formula	symmetry	system	functional	remark	result
Ba₄B₂N₄O	Cmce	rubidium-for-barium substitution (10-fold site), 1 in 16	DFT (r2SCAN)	-	a-axis length 15.90 angstrom; lattice constant b 7.279 angstrom; length of lattice vector c 7.308 angstrom; mean distance between the dopant and its 10 nearest neighbours 3.057 angstrom; lattice volume change on a per-atom basis 0.119 %
Pt₂In₃	P3̄m1	yttrium-for-indium substitution (11-fold site), 1 in 18	SCAN	-	mean density of states in a window of roughly ±0.4 eV centred on EF 0.234 states/eV per atom
SnZnSSe	R3m	-	DFT (LDA)	doubtful: it includes the strain energy of another functional's geometry	formation energy from the elements -0.46 eV atom⁻¹
Y₂Cu₂GeSn (112̄0)	P3m1	6.5 Å film	r2SCAN+SOC	doubtful: it includes the strain energy of another functional's geometry	surface energy σ 1.47 J/m²